First-principles data

Compound  Symmetry  Functional  CBM effective mass [m_e]
Na4BaSb2  R-3m  r²SCAN  0.14
GaAl3SbAs3  R3m  PBEsol  0.31